Calculated properties

a (21-30) boundary between two Ru grains was studied in r2SCAN (VASP, on a learned potential's structure, coarse mesh), where its GB energy equals 1.88 J/m^2.

a Mo Σ13(510) CSL boundary was studied in r2SCAN (VASP, on a learned potential's structure, mesh ang: 32, semicore: True), where its GB energy equals 1.96 J/m^2.